DFT results

| Compound | Symmetry | Case | Functional | Remark | Near-Fermi-level density of states (DOS, window half-width ≈ 0.4 eV) [states/eV per atom] |
|---|---|---|---|---|---|
| Al4N2PAs | P3m1 | - | EV93 | - | 0.038 |
| Bi3Se3O | P63/m | F substituting for O, 1 in 4 | HISS | doubtful | 0.296 |
| Ba₅Al₆ | #187 | - | r2SCAN+SOC | - | 0.638 |
| La₂ZrRh₄Sb₃ | #115 | V_Rh⁰ center (site 1 of 3), periodic cell with 30 atoms | HSE06 hybrid DFT | - | 0.517 |
| Sc₃Cu₂Zn₃ | #189 | V_Zn⁰ center, periodic cell with 24 atoms | DFT-LDA | - | 0.823 |
| Y₃Cu₇Zn₂ | #12 | - | vdW-DF3-opt1 | - | 0.581 |
| copper germanium telluride | #36 | - | r2SCAN meta-GGA | - | 0.227 |
| In₃Al₅N₇P | #156 | V_Al⁰ center (site 5 of 5), periodic cell with 48 atoms | DFT (PBEsol) | - | 0.086 |